Calculated properties

## Ta3Nb4W [Pmmm]
optB88-vdW results
formation enthalpy: 0.0 eV per atom

## ordered Mg0.5CdZn0.5SO (110) surface [No. 38], 3.5 Å film
DFT (PBE) results
electron affinity: 3.5 eV

## TiCd (100) surface [No. 129], 4.3 Å film
DFT (PBEsol) results
E_surf: 1.6 J/m2

## W2Mo2S5Se3 [P3m1], neutral S vacancy (site 5 of 5), 36-atom cell, from the pure elements
PBE+D3(BJ) results
E_form: 3.6 eV

## TiAl [P-6m2], W substituting for Ti, 1 in 18
DFT (r2SCAN) results
mean density of states in a window of roughly ±0.4 eV centred on E_F: 0.957 states/eV per atom

## Sc3InN4 [Fmmm], neutral N vacancy (site 1 of 3), 32-atom cell, from the pure elements
AM05 results
remark: doubtful: it includes the strain energy of another functional's geometry
E_form: 2.5 eV

## pyrite iridium(IV) oxide (001) surface, 12.2 Å film
DFT (PBEsol) results
E_surf: 2.0 J/m2

## ordered InP0.25Sb0.25As0.5 [No. 25]
PBEsol0 results
theoretical electronic band gap: 0.6 eV

## Ga2AlInO6 [Cm]
WC results
average electron effective mass: 0.23 m₀

## ScInO3 [No. 194], Sc_In^0, 30-atom cell, from the pure elements
DFT (r2SCAN) results
E_form: -4.6 eV

## RuCoSi2, (001) surface slab, about 9 Å thick, with Ir for the outermost Ru
DFT (PBE) results
mean density of states in a window of roughly ±0.2 eV centred on E_F: 0.574 states/eV per atom

## B1 cadmium(II) selenide (110) surface, 4.0 Å film
DFT (r2SCAN) results
E_surf: 0.4 J/m2

## ordered Ge0.5Si4.5C [No. 8]
DFT (r2SCAN) results
lattice parameter a: 18.70 Å
b: 3.589 Å
unit-cell parameter c: 6.288 Å

## TiGeO4 (100) surface [No. 65], 12.8 Å film
DFT (PBEsol) results
electron affinity: 6.0 eV

## ordered In0.5Ga0.5S0.5Se0.5 [No. 160]
PBE+D3(BJ) results
formation enthalpy: -0.6 eV per atom

## ordered HfSn0.5Si0.5O4 [No. 119]
PBE+U+D3(BJ)-ATM results
remark: doubtful
direction-averaged hole mass m_h (harmonic mean): 3.769 m₀

## β-gallium sesquiselenide (010) surface [No. 9], 11.7 Å film
DFT-LDA results
remark: doubtful: it includes the strain energy of another functional's geometry
E_surf: 0.5 J/m2

## ordered Cd0.5Zn0.5Se0.5Te0.5 (11-20) surface [No. 160], 8.8 Å film
HSE06@PBE results
theoretical electronic band gap: 2.2 eV

## MoPBr [No. 186], two-dimensional crystal, 3 layers
DFT-LDA results
remark: doubtful
work function: 5.9 eV

## CoNi2Si6 (100) surface [No. 71], 5.7 Å film
DFT (r2SCAN) results
work function: 5.0 eV

## lead monosulfide (PbS) [No. 186], (11-20) facet, 4.1 Å film
revPBE results
ionization potential: 4.6 eV
experiment: PbS (Fm-3m): ionisation energy = 5 eV (photoemission threshold)

## TiSnSi2S8 [No. 111]
PBE+D3(BJ) results
mass per unit volume: 3.000 g/cm^3
mean nearest-neighbour (NN) spacing: 2.232 Å
average nearest-neighbor distance around Sn (CN = 4): 2.404 Å
average nearest-neighbor distance around Ti (CN = 4): 2.258 Å

## TaRu2Al [P4/mmm], (110) surface, 8.8 Å film
DFT (PBEsol) results
work function: 4.9 eV

## Pt2Mo-type VNi2 (110) surface, 10.3 Å film
DFT (PBE) results
mean nearest-neighbour (NN) spacing: 2.463 Å
slab thickness between the outermost nuclei: 8.197 Å
minimum nearest-neighbour distance: 2.444 Å